Calculated properties

1. Ta3Mo3C [P4/nmm], no spin: DFT (r2SCAN) crystallographic density D_x 13.35 g cm⁻³, cohesive energy of the solid 7.24 eV atom⁻¹, Fermi-level density of states 0.444 per eV per atom
2. Ni2GeO4 [Fd-3m, no. 227]: r2SCAN+U crystallographic density D_x 6.03 g cm⁻³, E_compound − E_competing phases -49 meV atom⁻¹
3. HfMnNiZn2Ge4 [P-4m2, no. 115]: DFT (r2SCAN) crystallographic density D_x 8.24 g cm⁻³, E_compound − E_competing phases 149 meV atom⁻¹, cohesive energy of the solid 3.80 eV atom⁻¹, Fermi-level density of states 0.41 per eV per atom
4. LaYSc2O6 [P42mc, no. 105]: DFT (r2SCAN) crystallographic density D_x 5.34 g cm⁻³, cohesive energy of the solid 7.14 eV atom⁻¹
5. SnGe2O5 [P21/c, no. 14]: r2SCAN+rVV10 crystallographic density D_x 6.03 g cm⁻³, E_compound − E_competing phases 59 meV atom⁻¹, cohesive energy of the solid 4.97 eV atom⁻¹
6. AgCrO4 [P4/n, no. 85]: r2SCAN+U crystallographic density D_x 4.08 g cm⁻³, E_compound − E_competing phases 79 meV atom⁻¹
7. VO [C2/m, no. 12], non-spin-polarized: DFT (r2SCAN) crystallographic density D_x 5.77 g cm⁻³, cohesive energy of the solid 5.89 eV atom⁻¹, Fermi-level density of states 0.509 per eV per atom [expt.: VO (Fm-3m): density = 5.76 g/cm³ (288 to 298 K); VO (cubic, Fm-3m): cohesive energy = 6.1555 eV per atom (0 K)]
8. CsInTe2 [C2/c, no. 15]: r2SCAN+rVV10 crystallographic density D_x 4.87 g cm⁻³, E_compound − E_competing phases -66 meV atom⁻¹, cohesive energy of the solid 3.02 eV atom⁻¹
9. Ga4Si [C2/m, no. 12]: DFT (r2SCAN) crystallographic density D_x 5.17 g cm⁻³, E_compound − E_competing phases 66 meV atom⁻¹, cohesive energy of the solid 3.14 eV atom⁻¹, Fermi-level density of states 0.13 per eV per atom
10. CaLa3Mg5 [P-6m2, no. 187]: DFT (r2SCAN) crystallographic density D_x 3.50 g cm⁻³, E_compound − E_competing phases 41 meV atom⁻¹, cohesive energy of the solid 2.58 eV atom⁻¹, Fermi-level density of states 0.83 per eV per atom
11. ZnTi2GeS6 [Pm, no. 6]: r2SCAN+rVV10 crystallographic density D_x 3.60 g cm⁻³, E_compound − E_competing phases 57 meV atom⁻¹, cohesive energy of the solid 4.51 eV atom⁻¹, Fermi-level density of states 0.23 per eV per atom
12. BiNi2TiO6 [C2/m, no. 12]: r2SCAN+U+rVV10 crystallographic density D_x 6.11 g cm⁻³, E_compound − E_competing phases 306 meV atom⁻¹, Fermi-level density of states 0.05 per eV per atom